| Formula | Symmetry | System | Theory | Remark | Result |
|---|---|---|---|---|---|
| nickel gallium phosphide Ni2GaP | - | slab model of the (010) surface, about 8 Å thick, orientation given in the ordered crystal's axes, with antimony in place of the outermost phosphorus | HSE06 hybrid DFT | - | calculated band gap Eg 0.00 eV |
| strontium lanthanum silicide SrLaSi4 | I-4m2 | neutral strontium self-interstitial (Sr_i), 30-atom cell, chemical potentials of the pure elements | r2SCAN+SOC | doubtful: it includes the strain energy of another functional's geometry | defect formation energy 4.90 eV |